{"formula": "Ca₃PdNi (010)", "sg": "P2₁/m", "case": "8.3 Å film", "xc": "PBEsol", "density of states N(E) averaged over approximately EF ± 0.2 eV [states/eV per atom]": 0.722}
{"formula": "VMo2TaS8", "sg": "P3m1", "case": "neutral Ta-on-Mo antisite (site 2 of 2), 36-atom cell", "xc": "rVV10", "maximum local spin moment [Bohr magnetons]": 0.831}
{"formula": "AlB4P3As2", "sg": "R3m", "case": "Sb substituting for As (4-fold site), 1 in 14", "xc": "HSE06", "unit cell dimension a [Å]": 3.394, "c lattice constant [Å]": 42.45, "average distance from the dopant site to its 4 nearest neighbors [Å]": 2.204, "atomic volume change ΔΩ/Ω0 [%]": 0.858}
{"formula": "HfMn₄Al", "sg": "F4̄3m", "case": "Fe_Mn center, 1 in 16", "xc": "PBEsol", "density of states N(E) averaged over approximately EF ± 0.4 eV [states/eV per atom]": 1.181, "spin polarization ratio near the Fermi energy [%]": 18.82, "maximum local spin moment [Bohr magnetons]": 1.341}
{"formula": "ZrNiSi", "sg": "P6₃mc", "xc": "SevenNet-l3i5 (machine-learned potential)", "remark": "doubtful: it relaxed to a cell whose proportions differ from the given one's by over 8%", "average volume per atom [Å³/atom]": 15.5}
{"formula": "ScAgGe", "sg": "P-6m2", "case": "Al substituting for Ge, 1 in 12", "xc": "r²SCAN+SOC", "density of states N(E) averaged over approximately EF ± 0.4 eV [states/eV per atom]": 0.265}
{"formula": "YZr2Zn9", "sg": "C2/m", "case": "Ta substituting for Zr, 1 in 6", "xc": "r²SCAN", "unit cell dimension a [Å]": 9.055, "b lattice parameter [Å]": 5.225, "c lattice constant [Å]": 8.815, "average distance from the dopant site to its 16 nearest neighbors [Å]": 3.050, "atomic volume change ΔΩ/Ω0 [%]": -1.153}
{"formula": "VAlFe₂", "sg": "F222", "xc": "MS-B86bl", "remark": "doubtful", "density of states N(E) averaged over approximately EF ± 0.4 eV [states/eV per atom]": 0.620, "spin polarization ratio near the Fermi energy [%]": -32.88, "maximum local spin moment [Bohr magnetons]": 1.900}
{"formula": "Zn2NI", "sg": "Pnma", "case": "(100) surface, 9.5 Å film", "xc": "HSE06", "calculated VBM–CBM gap [eV]": 2.28}
{"formula": "Ba5AgZn4", "sg": "P4/mmm", "case": "(101) surface, 11.8 Å film", "xc": "optB88-vdW", "calculated VBM–CBM gap [eV]": 0.00}
{"formula": "GaAlSSe₂ (010)", "sg": "Cc", "case": "11.5 Å film", "xc": "HSE06", "VBM depth below vacuum [eV]": 6.58}
{"formula": "RaCa₂As₂", "sg": "P3̄m1", "xc": "PBEsol", "remark": "without LO-TO splitting", "highest phonon wavenumber at q = 0 (without LO–TO splitting) [cm⁻¹]": 200}
{"formula": "CsAsH2", "sg": "Cm", "case": "(010) surface, 8.9 Å film", "xc": "HSE06", "height difference between the highest and lowest nuclei in the film [Å]": 7.911, "shortest interatomic distance d_min [Å]": 1.520}
{"formula": "AgInSSe", "sg": "I2₁2₁2₁", "case": "Ga_In center, 1 in 8", "xc": "B3LYP", "calculated width of the largest electronic gap close to EF [eV]": 1.461, "calculated energy gap between occupied and unoccupied states [eV]": 1.461}
{"formula": "La₅Ir₂Zn₅", "sg": "C2/m", "xc": "r²SCAN", "density of states N(E) averaged over approximately EF ± 0.4 eV [states/eV per atom]": 0.812}
{"formula": "CrAs2", "sg": "Cmc21", "case": "(100) surface, 9.1 Å film", "xc": "PBEsol", "remark": "doubtful", "maximum local spin moment [Bohr magnetons]": 2.656}
{"formula": "Mg₆IrZn", "sg": "I4/mmm", "case": "Sn_Zn center, 1 in 9", "xc": "PBEsol", "remark": "doubtful", "ΔE_sub [eV]": 0.45}
{"formula": "Ag3Ni3TeO8", "sg": "C2/m", "case": "neutral Ni-on-Ag antisite (site 1 of 2), 30-atom cell", "xc": "r²SCAN", "density of states N(E) averaged over approximately EF ± 0.4 eV [states/eV per atom]": 0.183, "total magnetic moment per cell [Bohr magnetons]": 13, "maximum local spin moment [Bohr magnetons]": 1.677}
{"formula": "WTiMo₂Se₈", "sg": "Imm2", "case": "Mo_Se (q = 0) center (site 1 of 4), 24-atom cell", "xc": "r²SCAN+rVV10", "remark": "doubtful: the cells may differ in a second way, such as a distortion that only some of them made, so their differences needn't come from the stated change", "average outward displacement of the defect's nearest neighbors [Å]": -0.033, "maximum displacement of a host atom from its unrelaxed position [Å]": 1.023}
{"formula": "Cs3ClBr2", "sg": "P-3m1", "xc": "r²SCAN", "average volume per atom [Å³/atom]": 46.9}
{"formula": "Mg₁₄AlSn", "sg": "Amm2", "case": "Arᵢ (q = 0) center, 32-atom cell", "xc": "r²SCAN", "density of states N(E) averaged over approximately EF ± 0.4 eV [states/eV per atom]": 0.359}
{"formula": "ordered Hf₁.₅Zr₀.₅CSn (112̄0)", "sg": "P3m1", "case": "5.0 Å film", "xc": "r²SCAN", "γ_surf [J m⁻²]": 2.10}
{"formula": "TiCo₄Au", "sg": "F4̄3m", "xc": "PBEsol+DMFT", "largest long-lived d-shell local moment in the paramagnetic state [Bohr magnetons]": 0.669, "largest instantaneous d-shell magnetic moment [Bohr magnetons]": 1.630, "quasiparticle mass renormalization": 2.075}
{"formula": "Na₂IrF₆", "sg": "P3̄1m", "case": "V_Na (q = 0) center, 27-atom cell", "xc": "PBEsol+SOC", "remark": "doubtful: the moment doesn't fit the electron count, so bands are partly filled on this k-mesh", "total magnetic moment per cell [Bohr magnetons]": 1.701, "maximum local spin moment [Bohr magnetons]": 0.383, "maximum absolute m_orb over all atomic sites [Bohr magnetons]": 0.314}
{"formula": "CsPdO₆I", "sg": "P312", "xc": "rev-vdW-DF2", "conduction-band effective mass [m_0]": 2.00}
{"formula": "Mn₃V₉Si₄", "sg": "Pm3̄m", "xc": "MACE-MPA-0 (machine-learned potential)", "shear modulus (VRH average) [GPa]": 31.92, "Hill-averaged Young's modulus [GPa]": 90.53, "maximum zone-centre vibrational frequency of the computational cell [cm⁻¹]": 348.1, "isotropic Poisson ratio (VRH)": 0.418, "longitudinal wave speed cL in a polycrystal [km s⁻¹]": 6.047, "speed of sound (shear waves, polycrystal) [km s⁻¹]": 2.271}
{"formula": "Sc₂CF₂", "sg": "P3̄m1", "xc": "rVV10", "average volume per atom [Å³/atom]": 12.6}
{"formula": "Zr₄CS", "sg": "P2/m", "xc": "PBEsol", "Debye temperature ΘD from the average sound velocity [K]": 367.0}
{"formula": "BaYB12", "sg": "Fm-3m", "case": "neutral Y interstitial, 56-atom cell", "xc": "r²SCAN+D3(BJ)", "density of states N(E) averaged over approximately EF ± 0.4 eV [states/eV per atom]": 0.118}
{"formula": "RuB (100)", "sg": "Immm", "case": "5.8 Å film", "xc": "PBEsol", "γ_surf [J m⁻²]": 2.96}
{"formula": "GaAl₂N₂P", "sg": "P3m1", "case": "Mg_Al center (site 3 of 4), 1 in 16", "xc": "MS0", "density of states N(E) averaged over approximately EF ± 0.4 eV [states/eV per atom]": 0.052}
{"formula": "MnAu₂", "sg": "Pnma", "case": "Zn_Mn center, 1 in 8", "xc": "PBEsol+DMFT", "largest long-lived d-shell local moment in the paramagnetic state [Bohr magnetons]": 3.851, "largest instantaneous d-shell magnetic moment [Bohr magnetons]": 3.938}